Task: estimate the r2SCAN result for Na3MoN3 (Cc).
Answer: rigidity modulus 30 GPa and Young's modulus E 76 GPa